Crystal & lab value & Method & Remark & Result \\
\hline
AlGaAs$_2$(100) [P-4m2] [zincblende (110)] deposited on Ge(110) [Fd-3m] & - & r2SCAN+rVV10 with dielectric-dependent hybrid r2SCAN band edges & not checked against measurements & valence offset (film less substrate) -1.01 eV; conduction offset (film less substrate) 0.23 eV \\
CdSiAs$_2$(110) [I-42d] deposited on BeTe(110) [F-43m] & - & r2SCAN+rVV10 & not checked against measurements & valence offset (film less substrate) 0.00 eV; conduction offset (film less substrate) -0.92 eV \\
FeP$_2$(010) [Pnnm] deposited on Si$_2$CN$_4$(100) [Aea2] & - & r2SCAN+rVV10 with HSE06 band edges & - & valence offset (film less substrate) 1.44 eV; conduction offset (film less substrate) -2.71 eV \\
CdZnTe$_2$(100) [P-4m2] [zincblende (110)] deposited on LaFeO$_3$(100) [Pnma] & - & r2SCAN+rVV10 with HSE06 band edges & - & valence offset (film less substrate) 1.87 eV; conduction offset (film less substrate) -0.26 eV \\
F-43m AlAs(110) on I-42d ZnSnP2(110) & - & r2SCAN+rVV10 with dielectric-dependent hybrid r2SCAN band edges & not checked against measurements & valence offset (film less substrate) -0.30 eV; conduction offset (film less substrate) 0.16 eV \\
RbLuSe$_2$(10-14) [R-3m] deposited on CoSb$_3$(110) [Im-3] & - & r2SCAN+rVV10 with HSE06 band edges & - & valence offset (film less substrate) -1.35 eV; conduction offset (film less substrate) 0.51 eV \\
La$_2$Si$_2$O$_7$(001) [P2$_1$/c] deposited on CdCN$_2$(01-12) [R-3m] & - & r2SCAN+rVV10 with HSE06 band edges & - & valence offset (film less substrate) -1.20 eV; conduction offset (film less substrate) 2.15 eV \\
Ta$_2$O$_5$(110) [C2/c] deposited on AlGa$_3$N$_4$(010) [Cm] [wurtzite (11-20)] & - & r2SCAN+rVV10 with HSE06 band edges & - & valence offset (film less substrate) -1.93 eV; conduction offset (film less substrate) -0.98 eV \\
Ge$_2$Sb$_2$Te$_5$(0001) [P-3m1] deposited on TiO$_2$(101) [I4$_1$/amd] & - & r2SCAN+rVV10 with HSE06 band edges & - & valence offset (film less substrate) 3.27 eV; conduction offset (film less substrate) 0.01 eV \\
Si$_3$Ge(110) [P-4m2] [diamond structure (100)] deposited on Si(100) [Fd-3m], fit 2 & the interface of Si with Si0.75Ge0.25: conduction band offset = 0 eV (in size, film, strained, on unstrained Si (y = 0), error 60 meV, in situ x-ray photoemission); the interface of Si0.75Ge0.25 with Si: valence band offset = 0.13 eV (Si0.75Ge0.25's edge is the higher) & r2SCAN+rVV10 with dielectric-dependent hybrid r2SCAN band edges & not checked against measurements & valence offset (film less substrate) 0.24 eV; conduction offset (film less substrate) -0.07 eV \\
CuGaTe$_2$(110) [I-42d] deposited on InP(110) [F-43m] & - & r2SCAN+rVV10 & - & valence offset (film less substrate) 0.86 eV \\
Ba$_2$PCl(10-14) [R-3m] deposited on InAs(110) [F-43m] & - & r2SCAN+rVV10 with HSE06 band edges & - & valence offset (film less substrate) -0.60 eV; conduction offset (film less substrate) 0.92 eV \\